DFT results

rev-vdW-DF2 predicts that ordered WSe0.25Te1.75 (Pm, No. 6) (+2.4% axial strain along [100] at fixed cross-section) has an electron effective mass of 0.63 electron masses.

rSCAN predicts that MoCo2CuAl4 (R-3m, No. 166) has a density of states within about 0.2 eV of the Fermi level of 0.684 states/eV per atom.

MACE-MPA-0 (machine-learned potential) gives PtIrNi2Al4 (Amm2, No. 38) a formation energy of -0.79 eV per atom.

PET-OMAD-S (machine-learned potential) gives Sr3PtAl2InSn2 (Amm2, No. 38) a formation energy of -0.61 eV per atom.

PBEsol predicts that Fe4IrMnSi2 (P-4m2) has a magnetic moment of 1.03 μB per atom.

HSE06 gives Y2Ni4AlSi3 (P-4m2, No. 115) a calculated band gap of 0.00 eV.

PBEsol0 gives Cs4ZnCdSb2H2 (Pm, No. 6) a calculated smallest direct gap of 2.544 eV.

HSE06 gives Bi4Ti3O12 (I4/mmm) (at 2.5 GPa) (remark: doubtful: the result may have an error that comes from the set-up or the analysis) an onset of strong absorption (10 per μm) of 4.649 eV, a reflectance at 589 nm of 18.97 %, a refractive index at 589 nm of 2.543, a refractive index at 193 nm of 2.828 and an extinction coefficient at 193 nm of 1.979. Experimentally, Bi4Ti3O12 (phase not stated) at ambient pressure has a refractive index of 2.6725 (at 589 nm).

LDA gives PtPd6Hg (P4/mmm, No. 123) a density of states within about 0.2 eV of the Fermi level of 1.679 states/eV per atom.

EAM (force field) gives Pt5Ni4Co (P4/mmm) an elastic constant C44 of 88.82 GPa, a Poisson's ratio (Hill average) of 0.377, a longitudinal speed of sound in a polycrystal of 4.221 km/s, a transverse speed of sound in a polycrystal of 1.878 km/s and an elastic Debye temperature of 270.7 K.

PBEsol predicts that scheelite-type BaWO4 (I41/a, No. 88) (+1% isotropic strain within the (100) plane) has a volume of 16.7 Å³ per atom.

r²SCAN gives CrPt3 (I4/mmm) (spins alternating (110) planes) a calculated band gap of 0.00 eV.